DFT-r2SCAN run on Hf3Ta4C7 (space group C2/m, monoclinic) finished: a = 5.559 Å, lattice constant b = 3.210 Å, unit cell dimension c = 18.39 Å
DFT-r2SCAN run on W4PtCuAl10 (space group I4/mmm, tetragonal), substitutional Fe on the Al site (next to 8 Al and 4 W), dopant: Fe, 10% finished: a = 5.376 Å, unit cell dimension c = 16.26 Å, average nearest-neighbor distance at the 12-coordinate dopant site = 2.758 Å, relative variation of the volume per atom = -0.766 %